DFT results

(0 1 0) Ba2Bi2O2Te3 surface (space group C2/m), 4.3 Å thin film | LDA | electron affinity: 3.16 eV
GaAl4P2As3 (space group Imm2) | HSE | calculated widest gap near the Fermi level: 2.092 eV | calculated gap between filled and empty levels: 2.092 eV
AlB2-type scandium diboride, selenium dopant on a boron site, 1 of 16 replaced | r²SCAN | density of states within about 0.4 eV of the Fermi level: 0.245 states/eV per atom
HgS3Zn2 (space group R3m) | GGA-PBEsol | lowest optical phonon at the zone centre (negative if imaginary): 32.90 cm⁻¹
(1 1 0) AgCoHf4 surface (space group P4/mmm), 6.7 Å thin film | GGA-PBEsol | surface energy: 2.04 J/m2
TaSn2 (space group P6422), (0001) surface, 14.8 Å film | HSE | calculated band gap: 0.00 eV
Pt2Ni2Cu5Al (space group C2) | r²SCAN | lattice constant a: 4.454 Å | lattice constant b: 13.07 Å | lattice constant c: 4.485 Å
B2CaH13N3 (space group P2_1/c), carbon dopant on a nitrogen site (site 3 of 3), 1 of 12 replaced | r²SCAN+D3(BJ) (remark: doubtful: two programs disagree under rVV10) | largest spin moment on one atom: 0.211 μB
CuGa4 (space group P3_121) | r²SCAN | energy of formation: 0.02 eV/atom
L12 trinickel silicide, platinum dopant on a nickel site, 1 of 24 replaced | PET-OMat-S (machine-learned potential) | substitution energy: 0.14 eV
ZrZn3 (space group P63/mmc) | HISS | density of states within about 0.2 eV of the Fermi level: 0.332 states/eV per atom
BiGdO3 (space group Cm), neutral oxygen vacancy (site 4 of 4), supercell of 30 atoms | r²SCAN | net spin moment of the cell: 42 μB | largest spin moment on one atom: 6.915 μB
(1 1 0) GaOTi3 surface (space group Cmcm), 8.9 Å thin film | GGA-PBEsol | density of states within about 0.2 eV of the Fermi level: 1.024 states/eV per atom
(1 1 0) In5S7 surface (space group C2/m), 7.2 Å thin film | HSE | electron affinity: 4.86 eV
(1 1 1) PPd2 surface (space group Fm-3m), 9.8 Å thin film | HSE | work function: 4.38 eV
CaPd3Sb4Sr2 (space group C222), indium dopant on a palladium site (8-fold site), 1 of 9 replaced | r²SCAN-L (remark: doubtful: it includes the strain energy of another functional's geometry) | substitution energy: 0.22 eV